First-principles data

Within DFT (r2SCAN), UV30C30H (R-3) is found to have a bulk modulus of 292 GPa.